Computed values

- Au1 Ba2 Br1 O2 (R$\bar{3}$m), Te-for-Br substitution ($\mathrm{Te_{Br}}$), sublattice concentration 1/4: vdW-DF2 energy of substitution 3.14 eV
- Ga1 In1 P2 (R3m), neutral P-on-In antisite defect ($\mathrm{P_{In}}$) (site 1 of 4), 48-atom supercell, referenced to the pure elements: MACE-MPA-0 (machine-learned potential) formation enthalpy 1.55 eV